Computed values

* alpha-quartz GeO$_2$ (space group P3$_1$21, no. 152), defect pair of an Y dopant on a Ge site and a P dopant on a Ge site ($\mathrm{Y_{Ge}}$–$\mathrm{P_{Ge}}$), charge +1, spin 1/2, about C1 symmetry, nucleus: Y with 6 O at 2.04 to 3.00 Å, part of the defect, 2.48 Å from the atom with the most spin: HSE06 hybrid DFT (remark: a lower, rearranged state exists; the isotropic part lacks core polarization) ⁸⁹Y principal hyperfine coupling constant (smallest in magnitude) 4.81 MHz, ⁸⁹Y HFC principal value (middle in magnitude) 4.89 MHz, largest-magnitude principal value of the ⁸⁹Y hyperfine tensor 5.01 MHz
* wurtzite AlN (space group P6$_3$mc, no. 186), defect pair of an Y dopant on an Al site and a Ti dopant on an Al site ($\mathrm{Y_{Al}}$–$\mathrm{Ti_{Al}}$), charge 0, spin 1/2, about Cs symmetry, nucleus: Y with 5 N at 2.16 to 2.90 Å, part of the defect, 3.14 Å from the atom with the most spin: HSE06 hybrid DFT (remark: hardly checked against measurements for such a metal; the isotropic part lacks core polarization) ⁸⁹Y principal hyperfine coupling constant (smallest in magnitude) 0.45 MHz, ⁸⁹Y HFC principal value (middle in magnitude) 2.79 MHz, largest-magnitude principal value of the ⁸⁹Y hyperfine tensor 2.97 MHz
* cubic Y$_2$O$_3$, defect pair of a N dopant on an O site and a N dopant on an O site ($\mathrm{N_{O}}$–$\mathrm{N_{O}}$), charge +3, spin 1/2, about C1 symmetry, nucleus: Y with 4 O at 2.15 to 2.19 Å and 2 N at 2.42 Å, 2.42 Å from the atom with the most spin: HSE06 hybrid DFT (remark: the isotropic part lacks core polarization) ⁸⁹Y principal hyperfine coupling constant (smallest in magnitude) 0.07 MHz, ⁸⁹Y HFC principal value (middle in magnitude) 13.8 MHz, largest-magnitude principal value of the ⁸⁹Y hyperfine tensor 14.1 MHz